Simulation summary

formula	space group	method	volume [Å³ per atom]
Cl4 Na2 Np1 O2	C2/m	DFT (r2SCAN)	23.1
Ce2 Cu1 La1 N4	Cmcm	DFT (r2SCAN)	15.0
C$_{15}$H$_{13}$ClN$_4$O$_2$	P$\bar{1}$	r2SCAN+rVV10	10.3
Ag1 Au2 La8	C2/m	DFT (r2SCAN)	31.7
H1 I1 Pa1 S1	R3m	r2SCAN+rVV10	23.5
Al1 Ga1 Sc3	Cmcm	DFT (r2SCAN)	20.1
Ti3Au5	P4/mmm	DFT (r2SCAN)	17.0
Mg4 Sc1	I4/m	DFT (r2SCAN)	23.0
Cu1 Ge2 Sr2	C2/m	DFT (r2SCAN)	25.4
Al1 In1 Pt6	P4/mmm	DFT (r2SCAN)	15.4
Al1 La6 Sn1	P4/mmm	DFT (r2SCAN)	31.7
La8IrAl2	C2/m	DFT (r2SCAN)	30.6
C26H20O4	P-1	r2SCAN+rVV10	9.4
C1 Nb4 Te5	C2/m	DFT (r2SCAN)	23.1
O3 Pd1 Te1	P2$_1$/m	r2SCAN+rVV10	15.1
Al2 Fe1 S4	Fd$\bar{3}$m	DFT (r2SCAN)	18.0
Na2 O6 Te1 Th1	R$\bar{3}$	DFT (r2SCAN)	13.7
Bi1 F6 K3	P2$_1$/c	DFT (r2SCAN)	19.2
Ca1 In4 Sr1 Y2	R$\bar{3}$m	DFT (r2SCAN)	28.4
Mn2 Se6 Tl3 V1	C2/m	DFT (r2SCAN)	23.8
As3 Mg1 Pd4 Sr2	P$\bar{4}$m2	DFT (r2SCAN)	20.0
Na2Y2HfS6	C2/m	DFT (r2SCAN)	23.7
Mo1 S2 Te2 W1	P$\bar{6}$m2	r2SCAN+rVV10	21.5
Ag3 Ba3 In8	Immm	DFT (r2SCAN)	27.9
Na2 O7 Sr1 U2	I4/mmm	r2SCAN+U	15.7
Ge2 Ir1 Ni1 Y1	P4/nmm	DFT (r2SCAN)	16.5
Al1 Cu6 Y2	P$\bar{3}$m1	DFT (r2SCAN)	15.9
K6 P4 W1	P6$_3$mc	r2SCAN+rVV10	31.0
MnIrZn2	Fm-3m	DFT (r2SCAN)	13.7
F6 Nb1 Sr1	C2	DFT (r2SCAN)	17.1
Ho1 Rb3 Se6 Y2	C2/m	r2SCAN+rVV10	30.0
Cl8 Li2 Np1 Y1	P2/m	r2SCAN+rVV10	25.1